Simulation summary

ordered Bi₂Se₀.₅Te₂.₅ (space group Pm, monoclinic); PBE+D3 (remark: doubtful: it includes the strain energy of another functional's geometry); E_form: -0.3 eV per atom